At the r2SCAN meta-GGA level, TaCu26 (space group Fm-3m) shows a shear modulus of 50 GPa and a Young's modulus of 137 GPa. According to r2SCAN meta-GGA, zinc-blende ZnS has a shear modulus of 36 GPa and a Young's modulus of 93 GPa. In the lab, it shows a shear modulus of 31.5 GPa (cubic) and a Young's modulus of 74 GPa (polycrystal, standard CVD). At the r2SCAN meta-GGA level, rock-salt CaS (space group Fm-3m) shows a shear modulus of 43 GPa and a Young's modulus of 105 GPa. According to r2SCAN meta-GGA, Ca15PdS16 (space group Im-3m) has a shear modulus of 42 GPa and a Young's modulus of 104 GPa. At the r2SCAN meta-GGA level, RhCu26 (space group Fm-3m) shows a shear modulus of 53 GPa and a Young's modulus of 143 GPa.